DFT results

When Ra2S4U (Pbam) is calculated with r2SCAN+rVV10, the energy of formation is -2.13 eV/atom.

We ran r2SCAN meta-GGA on Ga2Rh3Zn (P-3m1) and found that its mean interband ε2 from 800 to 2500 nm is 17.

We ran r2SCAN meta-GGA on Ca2InNi2 (Cmmm) and found that its colour CIELAB (L*) is 80, its colour CIELAB (a*) is 2, its colour CIELAB (b*) is 0.00 and its colour CIELAB (C*) is 2.

We ran r2SCAN+rVV10 on As3Rb2 (Fmmm) and found that its elastic constant (C44) is 8.3 GPa, its elastic constant (C55) is 4.5 GPa and its elastic constant (C66) is 12.7 GPa.